DFT results

We ran GGA-PBEsol on TaNbN2 in P-6 (+2% uniaxial strain along [0001]) and found that its unit-cell parameter a is 5.162 Å, its lattice parameter c is 5.896 Å, its D_calc is 11.05 g/cm3, its nearest-neighbor distance averaged over all atoms is 2.074 Å, its shortest Nb–neighbor distance in the first coordination shell is 2.168 Å and its longest Nb–neighbour distance in the first coordination sphere is 2.174 Å.
When HfTi3O8 in Pm (-2% biaxial strain in the (001) plane) is calculated with SCAN, the calculated bandgap is 3.6 eV.